First-principles data

* barium mercury manganese chloride (BaHgMnCl4) (P2_1/m): r2SCAN+U+rVV10 Mn–Cl nearest-neighbor distance 2.33 Å, Hg–Mn nearest-neighbor distance 2.94 Å, Ba–Cl nearest-neighbor distance 3.06 Å
* Cl1 Ga1 Hg1 Se1 (P3m1): r2SCAN+rVV10 Ga–Cl nearest-neighbor distance 2.13 Å, Ga–Se nearest-neighbor distance 2.43 Å, Hg–Cl nearest-neighbor distance 3.56 Å
* barium antimonide (Ba2Sb) (Cmcm): r2SCAN+rVV10 Ba–Sb nearest-neighbor distance 3.51 Å
* Cs2 O13 P4 Ti1 (P-1): r2SCAN P–O nearest-neighbor distance 1.47 Å, Ti–O nearest-neighbor distance 1.92 Å, Cs–O nearest-neighbor distance 2.96 Å
* barium gold zinc germanide (Ba2AuZnGe2) (P-6m2): r2SCAN Au–Ge nearest-neighbor distance 2.57 Å, Zn–Ge nearest-neighbor distance 2.57 Å, Ba–Ge nearest-neighbor distance 3.52 Å
* ordered Mg0.25Hg0.5Cd0.25Se (I-42m): r2SCAN+rVV10 Mg–Se nearest-neighbor distance 2.56 Å, Cd–Se nearest-neighbor distance 2.64 Å, Hg–Se nearest-neighbor distance 2.66 Å
* Nb2PtSe4S2 (C2/m): r2SCAN+rVV10 Pt–S nearest-neighbor distance 2.33 Å, Pt–Se nearest-neighbor distance 2.46 Å, Nb–S nearest-neighbor distance 2.48 Å, Nb–Se nearest-neighbor distance 2.62 Å
* cerium actinium sulfide (CeAcS3) (Pnma): r2SCAN+rVV10 Ce–S nearest-neighbor distance 2.87 Å, Ac–S nearest-neighbor distance 2.96 Å
* La3Fe2 intermetallic (C2/m): r2SCAN shortest Fe–Fe distance 2.39 Å, La–Fe nearest-neighbor distance 2.98 Å
* barium osmium oxide (BaOs2O8) (C2/m): r2SCAN+rVV10 Os–O nearest-neighbor distance 1.74 Å, Ba–O nearest-neighbor distance 2.78 Å
* Na2 O19 Os4 Se4 (P-1): r2SCAN Se–O nearest-neighbor distance 1.65 Å, Os–O nearest-neighbor distance 1.85 Å, Na–O nearest-neighbor distance 2.34 Å
* TiMoB2 (Amm2): r2SCAN shortest B–B distance 1.83 Å, Mo–B nearest-neighbor distance 2.32 Å, Ti–B nearest-neighbor distance 2.33 Å
* Au1 Ga2 Gd2 Mg3 Y1 (Amm2): r2SCAN Mg–Au nearest-neighbor distance 2.82 Å, Mg–Ga nearest-neighbor distance 2.84 Å, Y–Au nearest-neighbor distance 3.05 Å, Gd–Au nearest-neighbor distance 3.09 Å
* Y2Sc6Zr intermetallic (P-62m): r2SCAN Sc–Zr nearest-neighbor distance 3.07 Å, Y–Sc nearest-neighbor distance 3.21 Å
* calcium zinc silicide (Ca2Zn6Si3) (P-62m): r2SCAN Zn–Si nearest-neighbor distance 2.42 Å, Ca–Si nearest-neighbor distance 3.14 Å
* actinium ruthenium oxide (Ac3Ru2O10) (C2/m): r2SCAN Ru–O nearest-neighbor distance 1.90 Å, Ac–O nearest-neighbor distance 2.46 Å